Simulation summary

## H-covered Si(111) with one adatom bound to each topmost Si, etch step (*Si)Si(OH)3 + H2O(g) + H2O(g) → *SiH + H2O(g) + Si(OH)4(g) (H2O breaking the last Si-Si back bond, with a second H2O as the proton's relay; once the site has reacted with 2 H2O), 1.15 nm² supercell
rev-vdW-DF2//r2SCAN+rVV10 results
remark: r2SCAN+rVV10 missed its lab check on barriers; may include the relief of strain in an etched pit
reverse barrier (from an intermediate): 2.23 eV